Na5CuSb2 (R-3m); DFT (PBEsol); average volume per atom 26 Å3/atom